| compound | space group | functional | result |
|---|---|---|---|
| Bi2HfMgO6 | R3 | DFT (r2SCAN) | pressure coefficient of the band gap dE_g/dP -0.5 meV/GPa; calculated band gap volume deformation potential 0.05 eV; calculated V(∂Eg^dir/∂V) 1.83 eV; K 83.8 GPa |
| Hf4InZr | C2/m | DFT (r2SCAN) | unscreened free-carrier plasma energy ħω_p 3.11 eV; minimum principal-axis bare plasma energy ħω_p,min 2.96 eV; first (lowest) plasmon energy 16.41 eV; plasmonic figure of merit −ε′/ε″ at 633 nm 0.14; fraction of incident sunlight absorbed by an opaque specimen 40 %; daylight transmittance of a 10 nm film 24 % |
| La3Mg4Pt4 | Immm | DFT (r2SCAN) | electronic DOS at the Fermi energy 0.54 per eV per atom |
| Fe3Ga2Si3 | P-1 | r2SCAN shifted to the HSE06 gap | long-wavelength index of refraction 5.05; high-frequency dielectric constant 25.5; 589 nm refractive index 4.12; birefringence Δn at long wavelengths 0.451; refractive-index anisotropy at 589 nm 0.399; lowest photon energy with direct absorption coefficient α_dir ≥ 1 μm⁻¹ 0.70 eV |